Calculated properties

With r2SCAN meta-GGA, we obtain for argon trapped by the aluminum vacancy in AlRh [Pm3̄m, #221] (Ar coordination: 8 Rh + 6 Al) a minimum Ar-Rh distance of 2.72 angstrom, a minimum Ar-Al distance of 3.00 angstrom and a d(Ar–V_Al) with the vacancy at the nearest ideal Al site of 0.00 angstrom.